Simulation summary

With DFT (r2SCAN), we obtain for AlBN2(010) surface (No. 8) (4.0 Å film) an electron affinity of 3.45 eV.

Calculations on Al2PAs(100) surface (No. 31) (9.9 Å film) with DFT (LDA) yield an electron affinity of 4.88 eV.